[RPBE-D3//r²SCAN+rVV10] atomic Cl adsorbed on amorphous Al2O3 with 7.2 F per nm², θ = 0.90 nm⁻² (remark: not checked against measurements; one small patch, and a learned potential made the glass; the surface is metastable, as it has a lower form; a bond of the surface opens): adsorption energy (negative if bound) = -0.92 eV, adsorption energy (against half a free Cl2 molecule) = 0.37 eV
[ωB97M-V//ωB97X-D3(BJ)] gas-phase dissociation TeH(OEt)⁻ → TeH + OEt⁻ (remark: not checked against measurements): dissociation energy at 0 K = 1.12 eV
[HSE06] Zn-Zr co-doped wurtzite AlN with 8.33% Zn and 8.33% Zr on the cation sites, σ = 0, single SQS configuration, Al40Zn4Zr4N48: static permittivity perpendicular to c (at fixed strain) = 8.73, static permittivity along c (at fixed strain) = 11.68
[r²SCAN+rVV10] amorphous SiO2 film surface with an areal OH density of 4.1/nm², reaction [CH3O3S]* + HfCl4 → Cl* + [CH3O3S]HfCl3 at a full inhibitor layer of methanesulfonic acid (bound by MeSO3H + OH* → CH3SO3* + H2O; 3.4 per nm²), less one molecule per cell,, 1.45 nm² surface unit cell (remark: not checked against measurements; an unconfirmed saddle; one patch of a glass that a learned potential made; the slab has a lower form): transition-state energy (relative to the separated reactants) = -0.24 eV, activation barrier (from the adsorbed state) = 1.00 eV
[scalar-relativistic r²SCAN] an isolated pair of neutral Ar and Pt atoms, lowest electronic state found, relative to the separate atoms (remark: not checked against measurements; lacks spin-orbit coupling, which matters here): interaction energy (2.8 Å apart) = -0.015 eV
[r²SCAN with a full core hole] amorphous In-Ga-Zn-O (In:Ga:Zn = 4:2:3), O atom (neighbours Ga at 1.84 Å (which has 4 O), Zn at 1.87 Å (4 O), In at 2.09 Å (6 O)), defect-free quenched configuration #2, spectral broadening 1 eV, measured ZnO peak used as the energy calibration standard (remark: not checked against measurements; a learned potential made the glass): peak cross-section of the O K-edge absorption (1st of 2 peaks) = 0.96 Mb, peak cross-section of the O K-edge absorption (2nd of 2 peaks) = 0.95 Mb
[ωB97M-V//ωB97X-D3(BJ)] gaseous SbFBr2, name: dibromofluoroantimony (remark: not checked against measurements): vertical ionization energy = 10.38 eV, adiabatic ionization energy = 10.10 eV, vertical electron affinity = 0.53 eV, adiabatic electron affinity = 1.91 eV, anion vertical detachment energy = 3.69 eV
[PBEsol on HSE06 geometries] monoclinic zirconia [#14], Cl_O-V_O complex, charge -2, spin 1/2, on the O site with 4 Zr at a mean 2.21 Å and the O site with 3 Zr at a mean 2.09 Å, about C1 symmetry, nucleus: Zr with 7 O at 2.05 to 2.40 Å, 5.65 Å from the atom with the most spin (remark: hardly checked against measurements for such a metal; much of the isotropic part may be the PAW potential's error; the isotropic part is numerically unsure by about 3 MHz; the orbital term is left out, and may be large; the isotropic part lacks core polarization): isotropic ⁹¹Zr hyperfine coupling a = -9.30 MHz
[r²SCAN] wurtzite Al0.67Sc0.33N with B on 16.7% of the cation sites, (0001) film at +3% biaxial strain, one quasi-random Al24Sc16B8N48 cell, single domain (remark: the same calculation in r2SCAN+rVV10 missed its lab check): piezoelectric constant d33,f of a clamped film (along its normal) = 19.08 pm/V
[PBE0-D3(BJ)//ωB97X-D3(BJ)] gas-phase dissociative ionization e⁻ + In(SiMe3)Cl2 → In(SiMe3)Cl⁺ (rearranged) + Cl + 2 e⁻ (remark: not checked against measurements): thermochemical threshold energy at 0 K = 8.93 eV
[r²SCAN] ZrB2 [P6/mmm], AlB2-type structure, in shear on (10-10) along [0001], other stresses relaxed: strain normal to the plane (at 1.4% shear strain) = 0.0 %, strain normal to the plane (at 3.5% shear strain) = 0.1 %, strain normal to the plane (at 7% shear strain) = 0.4 %, strain normal to the plane (at 10.5% shear strain) = 0.8 %, strain normal to the plane (at 14% shear strain) = 1.4 %, strain normal to the plane (at 17.5% shear strain) = 2.3 %
[r²SCAN] an extra Na atom in amorphous AlN, charge +1, mean over cells' lowest sites (remark: this method missed its lab check; a learned potential made the glass): distance from Na to its nearest atom = 2.34 Å
[HSE06-D3(BJ)//r²SCAN+rVV10] crystalline ZnO [P63mc], etch reaction ZnO(s) + 2 HCl(g) + PEt3(g) → ZnCl2(PEt3)(g) + H2O(g) (remark: only r2SCAN+rVV10 has a lab check's verdict): overall reaction energy per atom removed = -1.29 eV
[PBE0-D3(BJ)//ωB97X-D3(BJ)] Ta(OH)(g) + e⁻ → Ta(g) + OH⁻(g) (remark: not checked against measurements; includes a large, rough spin-orbit shift; an atom's spin-orbit lowering may be too small): thermochemical threshold energy at 0 K = 3.13 eV
[ωB97X-D3(BJ)] transition state of the gas-phase protolysis Pt(MeCp)(CH3)3 + HCl → Pt(MeCp)(CH3)2Cl + CH4, step 2 of 2 on the singlet surface: H-C distance (bond that the reaction forms) = 1.14 Å, H-C Mayer bond order (bond that the reaction forms) = 0.75
[r²SCAN] charge-compensated Al/Ce co-doped polar orthorhombic HfO2 (Pca2_1) with Al on 6.25% and Ce on 3.12% of cation sites and vacancies on 1.56% of O sites, unstressed, one Hf29Al2CeO63 SQS, uniform polarization inversion, polar → tetragonal → reversed polar (remark: the same calculation in r2SCAN+rVV10 missed its lab check; the tetragonal structure is distorted; real films switch at far lower fields): intrinsic coercive field from the path's steepest slope (forward) = 13.0 MV/cm, intrinsic coercive field from the path's steepest slope (backward) = 9.6 MV/cm
[r²SCAN ΔSCF] amorphous In-Ga-Zn oxide (In:Ga:Zn = 5:1:3), metal with a share of the trapped electrons at an O vacancy (charge 0) (remark: not checked against measurements; a learned potential made the glass; some sites may ionize in a larger cell; some sites aren't minima in HSE06): core-level In 3d binding-energy shift (relative to its element's mean in the defect-free film, mean over 16 sites where that is In) = -0.27 eV, core-level In 3d binding-energy shift (relative to its element's mean in the defect-free film, lowest of 16 sites where that is In) = -0.69 eV, core-level In 3d binding-energy shift (relative to its element's mean in the defect-free film, highest of 16 sites where that is In) = 0.15 eV, scatter (1σ) of the core-level In 3d binding-energy shift (over 16 sites where that is In) = 0.26 eV, core-level In 3d binding-energy shift (relative to its element's mean in the defect-free film, mean over the 4 sites where it's bonded to 3 O) = -0.10 eV, core-level In 3d binding-energy shift (relative to its element's mean in the defect-free film, mean over the 6 sites where it's bonded to 4 O) = -0.28 eV
[one-shot HSE06 on r²SCAN+rVV10 orbitals and geometries] free-standing (-111) slab of monoclinic (P21/c) HfO2 with 3 cation layers, in-plane cell optimized, areas taken as A0 (as cut), no surface passivation (remark: this method missed its lab check; the k-mesh can miss a band edge): ionisation energy (from the bulk band edge, mean of both faces) = 8.01 eV
[DD-RSH-CAM] tetragonal PbTiO3 [P4mm], W on Pb's site (remark: spin-orbit coupling matters here, and is left out; less sure for a partly filled d or f shell): transition level above valence band (+4/+3) = 1.26 eV, transition level below conduction band (+4/+3) = 2.62 eV, transition level above valence band (+3/+2) = 1.93 eV, transition level below conduction band (+3/+2) = 1.95 eV
[scalar-relativistic LDA] Cs–Pt pair (neutral atoms, isolated), most stable electronic state found, E = 0 for the dissociated atoms (remark: not checked against measurements; lacks spin-orbit coupling, which matters here): interaction energy (1.2 Å apart) = 133.2 eV, interaction energy (1.3 Å apart) = 83.61 eV, interaction energy (1.4 Å apart) = 52.09 eV, interaction energy (1.5 Å apart) = 31.79 eV, interaction energy (1.6 Å apart) = 18.60 eV, interaction energy (1.8 Å apart) = 4.543 eV
[ωB97M-V with measured sublimation enthalpies and rev-vdW-DF2's formation energy of the solid] reaction WOF4(g) + 5/2 Si2H6(g) → WSi2(s) + 2 SiF2(g) + SiO(g) + 15/2 H2(g) (remark: this method missed its lab check): reaction enthalpy at 298 K = -1.64 eV
[ωB97M-V/SMD//B3LYP-D4 with 12 explicit outer waters and a learned potential's vibrations] aqueous conversion of [In(C2H4NO2)(H2O)4]²⁺ (octahedral, singlet, ligand bound by 1 amine N and 1 carboxyl O) to [In(C2H4NO2)(H2O)5]²⁺ (capped trigonal prismatic, singlet, ligand bound by 1 amine N and 1 carboxyl O), balanced by liquid water; ligand, in any protonation state: glycinate (remark: not checked against measurements; unsure by about 10 kJ/mol): standard Gibbs energy change at 25 °C = 19.0 kJ/mol
[B3LYP-D4/C-PCM] aqueous-phase scission of the germanium–oxygen bond in GeCl2(OH)-OGeH3 (a molecular model for GeO2) by HCl, with 3 extra water molecules treated explicitly, 1 mol L⁻¹ preassembled etchant, via an associative pathway (remark: this method missed its lab check): Gibbs energy rise at 25 °C (between the two points that set ωB97M-V's barrier) = 38.7 kJ/mol
[r²SCAN+rVV10] tetragonal (P42/nmc) ZrO2 with Y on 3.12% of the cation sites and Ta on 3.12% of the cation sites, stress-free, one quasi-random Zr30YTaO64 cell (remark: not checked against measurements): Hill bulk modulus = 192 GPa, Hill shear modulus = 65 GPa
[PBEsol] cubic cobalt monosilicide (CoSi) [#198], random substitution of silicon by carbon, c = 6.2/100 per lattice site, or 12% relative to Si sites only: density of states at the Fermi level = 0.24 states/(eV atom)
[scalar-relativistic ωB97M-V] isolated system of two neutral platinum atoms, most stable electronic state found, E = 0 for the dissociated atoms (remark: not checked against measurements; lacks spin-orbit coupling, which matters here): interaction energy (2 Å apart) = -0.664 eV, interaction energy (2.2 Å apart) = -2.272 eV
[HSE06] diamond cubic Si [Fd-3m], interstitial N next to interstitial O, in its lowest form at each charge: transition level above the valence band top at a hydrostatic volume change of -1.5% (+1/-1) = 1.044 eV, transition level above the valence band top at a hydrostatic volume change of +1.5% (+1/-1) = 1.057 eV, transition level above the valence band top at -1% strain under uniaxial stress along [110] in the most favourable orientation (+1/-1) = 0.989 eV, transition level above the valence band top at +1% strain under uniaxial stress along [110] in the most favourable orientation (+1/-1) = 1.009 eV
[RPBE] Σ = 3 (55-1)/(117)[1-10] asymmetrical tilt boundary in CsCl-type RhAl (remark: not checked against measurements): work of separation = 2.82 J/m²
[LAK on r²SCAN geometries] amorphous In-Zn mixed oxide with a molar In-to-Zn ratio of 1:1, O atom (bonded to 2 In and 2 Zn at 2.04 to 2.10 Å), sample 4, generated by quenching, no defect introduced (remark: such values missed their lab check; a learned potential made the glass; the sign means little, as η is near 1): quadrupole coupling C_Q of ¹⁷O = 2.80 MHz
[LAK on r²SCAN geometries] low-density amorphous structure of InGaZnO4 at 4.75 grams per cubic centimetre, O atom (bonded to 1 Ga and 2 Zn at 1.81 to 1.92 Å), sample 5, generated by quenching, no defect introduced (remark: such values missed their lab check; a learned potential made the glass): quadrupole coupling C_Q of ¹⁷O = 5.60 MHz
[PBE0-D3(BJ)//ωB97X-D3(BJ)] gaseous Te(tBu)F, name: (tert-butyl)fluorotellurium (remark: not checked against measurements): vertical ionization energy = 8.07 eV, adiabatic ionization energy = 7.98 eV, vertical electron affinity = 0.30 eV, adiabatic electron affinity = 1.04 eV, anion vertical detachment energy = 1.96 eV
[PBEsol] charge-compensated Ga/Sc co-doped polar orthorhombic ZrO2 (Pca2_1) with Ga on 6.25% and Sc on 6.25% of cation sites and vacancies on 3.12% of O sites, mechanically free, single SQS configuration Zr28Ga2Sc2O62, uniform polarization flip, spacer layers turn polar and polar layers turn into spacers (remark: the same calculation in r2SCAN+rVV10 missed its lab check; the polar phase is strongly distorted; real films switch at far lower fields): intrinsic coercive field from the path's steepest slope (forward) = 6.5 MV/cm, intrinsic coercive field from the path's steepest slope (backward) = 4.7 MV/cm